compound & space group & case & method & remark & result & measured \\
\hline
Nb$_{8}$CN$_{7}$ & No. 164 & [1$\bar{1}$00], [0001] shear strain component = +1.5% & WC & - & average DOS within approximately ±0.4 eV of the Fermi level 0.274 states/eV per atom & - \\
MnPt$_{6}$Si & No. 123 & - & PBE & not the ground state & computed band gap E$_{g}$ 0.00 eV & - \\
full-Heusler VFe$_{2}$Al & - & - & PBE & - & aggregate compressional wave velocity V$_{P}$ 7.705 km s⁻¹; aggregate shear-wave velocity V$_{S}$ 4.509 km s⁻¹; Debye temperature from elastic constants 657.9 K & - \\
TiZrN$_{2}$ & No. 187 & (10$\bar{1}$0) in-plane biaxial strain of +3% & revTPSS & - & average DOS within approximately ±0.2 eV of the Fermi level 0.310 states/eV per atom; average v$_{F}$ 5.056 10⁵ m/s & - \\
SnCdGe$_{2}$N$_{4}$ & No. 8 & keeping the SnZnGe$_{2}$N$_{4}$ lattice & PBE0@PBE & - & computed lowest direct band-gap energy E$_{dir}$ 2.214 eV & - \\
Hf$_{6}$TaNbC$_{8}$ & No. 12 & (001) in-plane biaxial strain of -4.5% & PBEsol & - & volume 11.2 Å3/atom & - \\
SrMg & No. 221 & - & PBEsol+D3(BJ) & - & volume 33.3 Å3/atom & - \\
γ-GeTe & No. 62 & - & LDA & - & bulk modulus K 47 GPa & GeTe (R3m): bulk modulus = 49.9 GPa \\
HfZrO4 & Pc & +2% biaxial strain in the (010) plane, other dimensions held & PBEsol & - & mean nearest-neighbour distance 2.080 Å; min. Hf–1NN distance 2.049 Å; maximum first-shell bond length around hafnium 2.275 Å & - \\
Sb$_{2}$Se$_{2}$Te & No. 166 & (0001) in-plane biaxial strain of +2% & PET-OMAD-S+D3(BJ) (machine-learned potential) & without LO-TO splitting & top zone-centre optical mode 179 cm⁻¹ & - \\
low quartz (SiO$_{2}$) & - & - & HSE06@PBE & - & computed band gap E$_{g}$ 7.53 eV & band gap = 8.9 eV (α-quartz) \\
CoNiCu$_{2}$ & No. 25 & uniaxial [001] strain of +0.5% & PBEsol & - & computed band gap E$_{g}$ 0.00 eV & - \\